Simulation summary

The band of the Si-O stretch of O bonded to La and Si (the higher in wavenumber of 2 such; one mode per cell) at the reacting site after the step La-O-H* + Hf(NMe2)4 → La-O-Hf(NMe2)3* + HNMe2 (earlier: LaCp3 binds at O-H and loses Cp as CpH, then H2O replaces the grafted group's Cp with OH, releasing CpH (twice)) on SiO2(101) (α-cristobalite, 4.9 single silanols/nm²) (cell area 1.6 nm²) was studied in r2SCAN+rVV10 (remark: other bonds also changed, which the equation doesn't show; the product may have lower forms), where its average length of the stretching bonds equals 1.589 Å, its longitudinal Cartesian force constant between the bonded atoms equals 31.0 eV/Å² and its band composition (share of the assigned motion) equals 67 %.